DFT results

r2SCAN gives CuBi3O6 in P2/m a lattice parameter a of 3.979 Å, a unit cell dimension b of 5.561 Å and a c-axis length of 6.758 Å. r2SCAN predicts that Mg₂Pd₉Au in P4/mmm has a lattice parameter a of 3.940 Å and a c-axis length of 11.81 Å. PBEsol predicts that Nb substituting for Co in CsCl-type CoSi in Pm-3m (6.25% Nb) has a lattice parameter a of 2.792 Å, a ⟨d⟩ from the doped site to its 8 NNs of 2.505 Å and a relative variation of the volume per atom of 3.495 %. PBEsol gives a (010) film of Sr3Al2Ge2 (about 7 Å thick) a lattice parameter a of 4.205 Å, a unit cell dimension b of 19.14 Å, a ⟨dNN⟩ of 2.829 Å and a thickness between the outermost atoms of 5.325 Å. r2SCAN predicts that a substitutional arsenic impurity at the germanium site (AsGe) in scandium monogermanide in C2/c (1 in 14) has a lattice parameter a of 3.979 Å, a unit cell dimension b of 10.11 Å, a c-axis length of 3.792 Å, a ⟨d⟩ from the doped site to its 9 NNs of 2.825 Å and a relative variation of the volume per atom of 0.054 %. r2SCAN gives a substitutional hafnium impurity at the tantalum site (HfTa) in Ti₂TaSb in P4₂/mmc (1 in 8) a lattice parameter a of 5.214 Å, a c-axis length of 5.298 Å, a ⟨d⟩ from the doped site to its 14 NNs of 3.072 Å and a relative variation of the volume per atom of 0.818 %. r2SCAN gives a substitutional gallium impurity at the silicon site (GaSi) (next to 2 Nb, 9 Si and 3 Ta) in TaNb₂Si₆ in C222 (1 in 24) a lattice parameter a of 4.794 Å, a unit cell dimension b of 8.306 Å, a c-axis length of 6.588 Å, a ⟨d⟩ from the doped site to its 14 NNs of 2.864 Å and a relative variation of the volume per atom of 0.513 %. r2SCAN+D3(BJ) predicts that NbSn₂S₆ in R-3 has a lattice parameter a of 6.341 Å and a c-axis length of 17.45 Å. r2SCAN predicts that a substitutional magnesium impurity at the calcium site (MgCa) in orthorhombic calcium titanate (1 in 8) has a lattice parameter a of 5.444 Å, a unit cell dimension b of 7.603 Å, a c-axis length of 5.335 Å, a ⟨d⟩ from the doped site to its 8 NNs of 2.475 Å and a relative variation of the volume per atom of -0.897 %. r2SCAN+rVV10 predicts that NbMoS2Se2 in Imm2 has a lattice parameter a of 3.322 Å, a unit cell dimension b of 25.38 Å and a c-axis length of 5.750 Å. r2SCAN gives a substitutional sulfur impurity at the tellurium site (STe) (site 1 of 2) in ordered Cd₀.₅Zn₀.₅Se₀.₂₅Te₀.₇₅ in C2 (1 in 12) a lattice parameter a of 13.67 Å, a unit cell dimension b of 6.219 Å, a c-axis length of 6.208 Å, a ⟨d⟩ from the doped site to its 4 NNs of 2.513 Å and a relative variation of the volume per atom of -2.089 %. r2SCAN gives Sb substituting for As (site 1 of 2) in Ga3P2As in R3 (1 in 4) a lattice parameter a of 6.783 Å, a c-axis length of 19.39 Å, a ⟨d⟩ from the doped site to its 4 NNs of 2.574 Å and a relative variation of the volume per atom of 2.071 %.